{"compound": "hydroxylated monoclinic ZrO₂(1̄11) surface (4.5 bridging OH/nm²)", "system": "surface Zr atom (bonded to 6 O, and to Cl of the adsorbate; 1.2 Å below the adsorbate-free surface's top heavy atom) beside reacted SiH2Cl2 (split into SiH2 (on O) and 2 × Cl (on Zr)), coverage 0.75 per nm²", "method": "HSE06 ΔSCF on r²SCAN+rVV10 geometries", "remark": "its lab check passed, but had no case like this; other products may be lower; less sure for a transition metal in a compound", "Zr 3d5/2 binding energy shift relative to the substrate peak [eV]": 0.20}